Calculations on Al on Hf's site next to Ti on Hf's site in HfO2 [Pca21] (charge 0, spin 1/2, about C1 symmetry, nucleus: O with 1 Al at 1.88 Å, 1 Hf at 2.23 Å and 1 Ti at 2.70 Å, with the most spin) with PBEsol on HSE06 geometries (remark: a lower, rearranged state exists; the electron may be partly the host's own) yield a ¹⁷O isotropic hyperfine coupling constant of -28.6 MHz, a ¹⁷O dipolar hyperfine coupling T (A∥ = a_iso + 2T) of -91.5 MHz, a ¹⁷O quadrupolar coupling constant CQ of -9.08 MHz and an integrated spin magnetization in the atom's Voronoi volume of 0.601 electrons.
Calculations on a complex of Mg replacing Al and Mg replacing Al in theta-aluminum oxide (charge +1, spin 3/2, on the Al site with 4 O at a mean 1.77 Å and the Al site with 6 O at a mean 1.93 Å, about C1 symmetry, nucleus: O with 3 Al at 1.79 to 1.97 Å, 4.74 Å from the atom with the most spin) with DD-PBE0 on HSE06 geometries yield a ¹⁷O isotropic hyperfine coupling constant of -20.4 MHz, a ¹⁷O dipolar hyperfine coupling T (A∥ = a_iso + 2T) of -15.9 MHz, a ¹⁷O quadrupolar coupling constant CQ of -2.03 MHz and an integrated spin magnetization in the atom's Voronoi volume of 0.276 electrons.